Simulation summary

r2SCAN run on ferroelectric orthorhombic O2Zr, Na substituting for Zr finished: d_min(Na–O), q = 0 = 2.09 Å, displacement of Na from the lattice site in charge state 0 = 0.29 Å
r2SCAN run on LiNbO3-type LiO3Ta, Na interstitial defect (remark: the guest may have taken a host atom's site) finished: d_min(Na–O), q = +1 = 2.14 Å
r2SCAN run on tetragonal BaTiO3 [P4mm], interstitial Na (remark: the perfect host is probably unstable at 0 K) finished: d_min(Na–O), q = +1 = 2.06 Å
DD-RSH-CAM run on β-Ga2O3, Na interstitial defect finished: d_min(Na–O), q = +1 = 1.95 Å
r2SCAN run on Cu2O [Pn-3m, no. 224], Na interstitial defect finished: d_min(Na–O), q = +1 = 2.23 Å
r2SCAN run on rutile (O2Ti), Na substituting for Ti finished: d_min(Na–O), q = +1 = 2.11 Å, displacement of Na from the lattice site in charge state +1 = 0.11 Å
r2SCAN run on ferroelectric LiNbO3, Na interstitial defect (remark: this charge state isn't settled) finished: d_min(Na–O), q = 0 = 2.14 Å
HSE06 run on cubic O3Y2 [Ia-3, no. 206], Na substituting for Y, site 8a, first coordination shell 6 × O, average site–O distance 2.28 Å (remark: this charge state isn't settled) finished: d_min(Na–O), q = -1 = 2.37 Å, displacement of Na from the lattice site in charge state -1 = 0.13 Å, d_min(Na–O), q = -2 = 2.45 Å, displacement of Na from the lattice site in charge state -2 = 0.02 Å
DD-RSH-CAM run on bixbyite In2O3, Na substituting for In, Wyckoff 24d, CN = 6 (O), d_avg = 2.19 Å (remark: this charge state isn't settled) finished: d_min(Na–O), q = +4 = 2.10 Å, displacement of Na from the lattice site in charge state +4 = 0.78 Å, d_min(Na–O), q = +2 = 2.17 Å, displacement of Na from the lattice site in charge state +2 = 0.37 Å, d_min(Na–O), q = +1 = 2.18 Å, displacement of Na from the lattice site in charge state +1 = 0.36 Å
HSE06 run on ordered Hf0.5Zr0.5O2 [P-1, no. 2], Na substituting for Zr, alloy with an ordered atomic arrangement finished: d_min(Na–O), q = -3 = 2.19 Å, displacement of Na from the lattice site in charge state -3 = 0.07 Å
DD-RSH-CAM run on hexagonal La2O3 [P-3m1, no. 164], Na interstitial defect (remark: this charge state isn't settled) finished: d_min(Na–O), q = 0 = 2.34 Å, d_min(Na–O), q = -1 = 2.32 Å
DD-RSH-CAM run on antiferroelectric O3PbZr, Na substituting for Zr (remark: this charge state isn't settled) finished: d_min(Na–O), q = -1 = 2.28 Å, displacement of Na from the lattice site in charge state -1 = 0.26 Å, d_min(Na–O), q = -3 = 2.19 Å, displacement of Na from the lattice site in charge state -3 = 0.12 Å